## Sn2Ca3O7 (space group No. 36), S at the O position (S_O) (next to 2 Ca and 2 Sn), 1 out of 14
rSCAN results
remark: doubtful: it includes the strain energy of another functional's geometry
energy of substitution: 3.45 eV

## NiPtTi2Ge2 (space group No. 115), Si at the Ge position (Si_Ge), 1 out of 8
r2SCAN+SOC results
remark: doubtful: it includes the strain energy of another functional's geometry
energy of substitution: -0.24 eV

## Sn2Ru (space group No. 140), Sr at the Ru position (Sr_Ru), 1 out of 8
PBEsol results
energy of substitution: 1.02 eV

## TiPd (space group P4/mmm), Cu substituting for Pd, 1 in 16
r2SCAN+rVV10 results
energy of substitution: 1.01 eV